| Crystal | System | Theory | Mean length of its C-Si bonds to the surface (before the kick) [Å] |
|---|---|---|---|
| 4H-SiC(0001), with one OH on each top Si atom | recoil ejection of C from the surface, kick along the outward normal to the C atom, which has 4 C-Si bonds to the surface and lies 2.67 Å below the highest atom, 0.98 nm² cell at 0 K | r²SCAN | 1.88 |